CeNiSb<sub>2</sub> (#129) by r2SCAN meta-GGA -> DOS near E<sub>F</sub> (about ±0.2 eV) 1.006 states/eV per atom
TaV2Si6 (C222), (001) surface, 19.2 Å film by DFT (PBEsol) -> DOS near E<sub>F</sub> (about ±0.2 eV) 0.559 states/eV per atom
LaZnAl(100) surface (#44), thickness t = 9.2 Å by HSE06 hybrid DFT -> DOS near E<sub>F</sub> (about ±0.2 eV) 0.527 states/eV per atom
BaPdAs, (11-20) slab, ~9 Å thick, outermost Pd replaced by Pt by r2SCAN meta-GGA -> DOS near E<sub>F</sub> (about ±0.2 eV) 0.796 states/eV per atom
NpOS(100) surface (#129), thickness t = 9.4 Å by PBEsol+SOC (remark: doubtful: the cells may be in different spin or electronic states, so their differences needn't come from the stated change) -> DOS near E<sub>F</sub> (about ±0.2 eV) 1.623 states/eV per atom, largest single-site spin moment (m<sub>max</sub>) 2.927 μB, largest magnitude of the atomic orbital moment μ<sub>L</sub> 2.879 μB
MoSi<sub>2</sub>, (001) slab, ~8 Å thick, outermost Si replaced by As by DFT (PBEsol) -> DOS near E<sub>F</sub> (about ±0.2 eV) 0.713 states/eV per atom
ScHf<sub>2</sub>Zn<sub>9</sub>(100) surface (#12), thickness t = 8.4 Å by DFT (PBEsol) -> DOS near E<sub>F</sub> (about ±0.2 eV) 0.622 states/eV per atom
BaSr<sub>2</sub>Zn<sub>4</sub>(100) surface (#71), thickness t = 4.4 Å by DFT (PBEsol) -> DOS near E<sub>F</sub> (about ±0.2 eV) 1.054 states/eV per atom
Hf<sub>4</sub>NbS<sub>10</sub> (#12), two-dimensional (2D) nanosheet, 1L nanosheet by HSE12s -> DOS near E<sub>F</sub> (about ±0.2 eV) 0.172 states/eV per atom
La<sub>6</sub>Ag<sub>5</sub>Al(010) surface (#65), thickness t = 8.0 Å by r2SCAN meta-GGA -> DOS near E<sub>F</sub> (about ±0.2 eV) 0.958 states/eV per atom
Mg<sub>6</sub>PtGa<sub>2</sub> (#189) by rev-vdW-DF2 (remark: doubtful) -> DOS near E<sub>F</sub> (about ±0.2 eV) 0.329 states/eV per atom
Ru<sub>2</sub>Co<sub>3</sub>, (001) slab, around 13 Å thick, {110} surface in the parent cubic setting, substitutional Pd on the outermost Ru sites by DFT (PBEsol) -> DOS near E<sub>F</sub> (about ±0.2 eV) 1.218 states/eV per atom, spin polarization around the Fermi energy -48.46 %, largest single-site spin moment (m<sub>max</sub>) 1.903 μB
NbCoGe(010) surface (#62), thickness t = 7.4 Å by DFT (PBEsol) -> DOS near E<sub>F</sub> (about ±0.2 eV) 1.063 states/eV per atom
NiCuIn<sub>4</sub>, (101) slab, around 7 Å thick, {111} surface in the parent cubic setting, substitutional Sn on the outermost In sites by r2SCAN meta-GGA -> DOS near E<sub>F</sub> (about ±0.2 eV) 0.434 states/eV per atom
CsCoF<sub>3</sub> (#194) by DFT (PBEsol) -> DOS near E<sub>F</sub> (about ±0.2 eV) 1.103 states/eV per atom, spin polarization around the Fermi energy -100 %, largest single-site spin moment (m<sub>max</sub>) 2.584 μB
Ag<sub>3</sub>Cu(100) surface (#129), thickness t = 5.7 Å by DFT (PBEsol) -> DOS near E<sub>F</sub> (about ±0.2 eV) 0.305 states/eV per atom